Simulation summary

Task: estimate the PBE+D3(BJ) result for a neutral Se vacancy (VSe) (site 2 of 3) in ordered NbS0.5Se1.5 in P-6m2 (36-atom host supercell).
Answer: average nearest-neighbor outward relaxation at the defect site 0.227 Å and largest displacement of a host atom 0.507 Å

Task: estimate the PBEsol result for a (010) slab of LaTaO4 in P2/c (17.0-Å-thick slab).
Answer: calculated minimum direct band gap 3.893 eV

Q: What does PBEsol give for a (010) slab of AgGaSeTe in Cm (4.0-Å-thick slab) (remark: doubtful: the cells may differ in a second way, such as a distortion that only some of them made, so their differences needn't come from the stated change)?
A: The electron work function is 4.4 eV.

Experiment gives CdSe (wurtzite, P63mc) an ionisation energy of 6.62 eV ((110) face, photothreshold).
Q: What does PBE give for a (110) slab of sphalerite-type CdSe (8.8-Å-thick slab)?
A: The ionisation energy is 5.7 eV.

In the lab, ScSb (Fm-3m) shows a = 5.859 Å (NaCl type).
Task: estimate the LDA result for rock-salt ScSb in Fm-3m.
Answer: lattice constant a 5.741 Å, density 5.853 g cm⁻³, mean nearest-neighbour distance 2.870 Å and shortest interatomic distance 2.870 Å

Task: estimate the SevenNet-0 (machine-learned potential) result for BaNiO3-type BaTiS3.
Answer: formation energy from the elements -1.7 eV/atom

Task: estimate the PBE result for N-site S (SN) (next to 6 Sc) in ordered Sc0.75Al0.25N in Pm-3m (1 of 16 replaced).
Answer: lattice constant a 4.481 Å, avg. dopant–NN distance (6 neighbors) 2.378 Å and relative change in volume per atom 3.489 %

Task: estimate the WC result for Ta2VNbO10 in Amm2.
Answer: cell volume per atom 16 Å³/atom

Task: estimate the PBEsol result for the (010) surface of MgHf2O5 in Cmcm (10.4 Å film).
Answer: ionisation energy 7.1 eV

Q: What does PBEsol give for a sheet of CuCdAsBr?
A: The density of electronic states g(E) within roughly 0.4 eV on either side of the Fermi level is 0.271 states/eV per atom.

Q: What does PBE give for the (0001) surface of β-Sn3N4 in P63/m (5.2 Å film) (remark: doubtful: it includes the strain energy of another functional's geometry)?
A: The surface energy γ is 1.5 J/m².

Q: What does PBEsol give for a neutral Nb-on-Pt antisite (NbPt) in A15 Nb3Pt in Pm-3n (32-atom host supercell)?
A: The density of electronic states g(E) within roughly 0.4 eV on either side of the Fermi level is 0.973 states/eV per atom.